Simulation summary

| Compound | Space group | System | Theory | Remark | Result |
|---|---|---|---|---|---|
| bare anatase TiO2(101) | - | surface Ti atom (bonded to 5 O, and to Cl of the adsorbate; 0.8 Å below the adsorbate-free surface's top heavy atom; one of 3 alike) beside intact adsorbed HfCl4, coverage 0.86 per nm² | HSE06 ΔSCF on r²SCAN+rVV10 geometries | its lab check passed, but had no case like this; its calibration, in a metal, may not carry over; less sure, as electrons probably drifted into a level that the hole pulls down; less sure for a transition metal in a compound | Ti 2p3/2 binding energy (referenced to the vacuum level of the adsorbate-free surface, calibrated to one measured line) 463.66 eV |
| hydroxylated monoclinic ZrO2(-111) surface (4.5 bridging OH/nm²) | - | Zr atom (in C7H12NZr; bonded to H, N and 5 C, and to 2 O of the surface) of the adsorbed product of the step O-Zr(C5H5)(NMe2)2* → O-ZrH(C5H5)(NMe2)* + MeN=CH2 (earlier: ZrCp(NMe2)3 binds at O-H and loses NMe2 as HNMe2), adsorption density 0.75 nm⁻² | r²SCAN ΔSCF on r²SCAN+rVV10 geometries | its lab check passed, but had no case like this; its calibration, in a metal, may not carry over; the product may have lower forms; less sure for a transition metal in a compound | Zr 3d5/2 binding energy (referenced to the vacuum level of the adsorbate-free surface, calibrated to one measured line) 185.42 eV |
| ZrSiO4 | I41/amd | Y on Zr's site, net spin 2 μB at charge +1 and 1 μB at charge 0 | HSE06 | from an extrapolated curve; such values missed their lab check | lattice relaxation energy in charge state +1, starting from the relaxed structure of charge state 0 0.82 eV; Huang-Rhys parameter for charge state +1, from the relaxed geometry of charge state 0 19 |
| the reaction NH2* → NH* + H* on Al/Ru-terminated RuAl(110) | - | - | RPBE//rev-vdW-DF2 | not checked against measurements | energy of reaction with all species adsorbed separately -0.39 eV |
| amorphous In-Ga-O with In:Ga = 2:1 | - | O atom (of a hydroxyl; neighbours In at 2.19 Å (which has 6 O), In at 2.34 Å (6 O), In at 2.49 Å (6 O); H at 0.979 Å; 0.98 Å from the defect) at interstitial H (charge +1; as a hydroxyl; nearest metals In at 2.5 Å, In at 2.7 Å, In at 2.7 Å, In at 2.8 Å and In at 2.9 Å) | LAK with a full core hole on r²SCAN geometries | such values missed their lab check; a learned potential made the glass | O K-edge XAS onset shift vs. the same atom in the defect-free structure 2.38 eV; O K-edge NEXAFS centroid shift referenced to the same atom without the defect 1.07 eV |
| reaction ZrCp2Cl2* + Al(CH3)2* → ZrCp2Cl* + Al(CH3)2Cl* on Al-terminated D023-ZrAl3(110) | - | - | RPBE//rev-vdW-DF2 | this method puts whole depositions too far uphill | energy of reaction with all species adsorbed separately -0.23 eV |
| ditungsten nitride (W2N) | I41/amd, no. 141 | substrate-free layer, 0.39 nm thick, parallel to the (001) plane, slab of 6 atomic layers cleaved to leave W 0.14 Å above the underlying N plane on each face | r²SCAN | not checked against measurements | E − E_bulk per atom at 0 K 0.736 eV atom⁻¹; surface excess energy based on nominal area at 0 K 1.92 J/m2 |
| SiH2I2* → SiH2I* + I* on the Si-terminated CoSi2(111) surface with 6.3 CH2CHCH2/nm² preadsorbed | - | supercell area of 1.12 nm² | harmonic transition-state theory on RPBE//rev-vdW-DF2 | the surface itself rearranges; the search may have missed a lower arrangement of the layer; a lower path may have been missed; no saddle, and the path may rise further | log10 of the reactive uptake coefficient at 300 °C, excluding site blocking by the layer -30.6 |
| Si(111), with one OH on each top Si atom | - | surface O atom (bonded to H, and to In of the adsorbate; accepting 2 H bonds from O, donating an H bond to O; 1.3 Å above the adsorbate-free surface's top heavy atom) beside reacted InMe3 (split into C2H7InO (with OH from the slab, with no bond to the surface) and CH3 (on Si)), coverage 0.87 per nm² | r²SCAN+rVV10 | an idealized termination; other products may be lower | d_O-H 0.97 Å; surface–adsorbate O–In bond length 2.10 Å; shortest accepted hydrogen-bond distance r(H···A) with O as donor 1.62 Å; hydrogen-bond distance from the donated H to the O acceptor 1.84 Å |
| wurtzite AlN | P63mc | Re on Al's site, net spin 5 μB at charge -1 and 4 μB at charge -2, in a metastable form at charge -2 | DD-r²SCAN + one-dimensional multiphonon theory with HSE06 coupling | the carrier changes its orbital on the way; from an extrapolated curve; such values missed their lab check badly, and real capture can be far faster | direct multiphonon-emission cross section for conduction-band electron capture at 300 K, q = -1 7.4e-18 cm² |
| Mo(OH)2Cl2 + H2O → Mo(OH)3Cl + HCl (gas-phase protonolysis) | - | - | ωB97X-D3(BJ) | - | triplet-path activation entropy from the free reactants (298 K, 1 bar) -159.9 J/(mol K); change in zero-point energy on going from the free reactants to the triplet transition state -3.6 kJ/mol |
| monolayer MoS2 | - | one impact of a neutral 25 eV O atom, normal incidence, aim line 1.44 Å off one topmost S and 1.89 Å off a second topmost S, 0 K, frame of greatest force on the projectile | r²SCAN molecular dynamics | one trajectory, not a mean | force on the bombarding species 17.2 eV/Å; projectile–Mo nearest-neighbor distance 1.59 Å; vertical distance of the projectile below the host's top atom (negative above it) 1.03 Å; projectile kinetic energy E_k 19.27 eV |
| unfunctionalized ZrN(100) | - | ordered monolayer of the thiol C12H26S (R-SH → RS* + ½ H2, R = dodecyl), molecular coverage 4.77 nm⁻², 1 per periodic cell | optB88-vdW on rev-vdW-DF2 geometries | not checked against measurements | grafting energy per molecule from the vapour onto the ungrafted surface (favourable when negative) -3.28 eV |
| clean β-Si3N4(10-10) surface | - | reacted acetylacetone (enol) (split into C5H7O2 (on Si) and H (on N)), adsorption density 0.76 nm⁻² | r²SCAN on r²SCAN+rVV10 geometries | other products may be lower | adsorbate-induced vacuum level shift relative to the adsorbate-free surface -1.55 eV |
| zincblende gallium(III) arsenide | F-43m, no. 216 | N–O defect pair (NAs–OAs), charge 0, spin 1/2, about Cs symmetry, nucleus: Ga with 1 N at 2.07 Å and 2 As at 2.55 Å, with the most spin | DD-PBE0 on HSE06 geometries | this charge is never the stable one; the isotropic part lacks core polarization | ⁶⁹Ga isotropic hyperfine coupling 2100 MHz; ⁶⁹Ga anisotropic hyperfine parameter b (A∥ = a + 2b) 62.6 MHz |
| the aqueous cleavage of the Si-Si bond of Si(OH)3-SiF3 (a cluster model of silicon) by HF2⁻ | - | 3 further explicit waters, etchant at 1 mol/L, associative path | LC-ωPBE-D3(BJ)/SMD//B3LYP-D4 | this method missed its lab check | ΔG‡(25 °C, largest rise from reactants or any earlier minimum) 34.8 kJ/mol; log10 of the reaction rate per bond in 1/s from the Eyring equation at 25 °C with 1 M etchant 6.7 |